Calculated properties

NiPd(11-20) slab [R-3m], 8.0 Å thick film; DFT-PBE (remark: doubtful: it includes the strain energy of another functional's geometry); specific surface energy 1.67 J m-2
chromium(III) tantalate(110) slab [I4_1md], 9.3 Å thick film; DFT-PBEsol; specific surface energy 1.33 J m-2